Calculated properties

α-Al2O3, interstitial hydrogen complexed with an oxygen interstitial, charge +1, C1 symmetry, atom: the defect's O, with 1 H, 1 O and 2 Al as neighbours by r²SCAN => largest wavenumber from the one-atom partial Hessian (rest of the lattice frozen) 759 1/cm, middle principal Einstein frequency of the atom with the rest of the lattice held fixed 556 1/cm, lowest principal Einstein frequency of the atom with the rest of the lattice held fixed 482 1/cm
surface reaction CH3OH_ads → CH3_ads + OH_ads on NbSi2(10-12), Si termination by harmonic transition-state theory on optB88-vdW//rev-vdW-DF2 (remark: the same calculation in rev-vdW-DF2 missed its lab check on barriers; a structure isn't fully relaxed; a lower path, on which other bonds change too, may exist) => log10(kf/s⁻¹) at 200 °C 6.1, log10(kf/s⁻¹) at 300 °C 7.5, log10(kf/s⁻¹) at 400 °C 8.4, log10 of the reverse reaction rate per site in s⁻¹ at unit coverages and 300 °C -8.9, common logarithm of the reaction probability per molecule striking the surface from the gas at 300 °C -3.7